DFT results

- ScB3N4 (space group P-43m), P-43m configuration: PET-OMat-S (machine-learned potential) volume 7.9 Å³/atom
- Hf6CN2 (space group P-31m): HSE06 volume 15.9 Å³/atom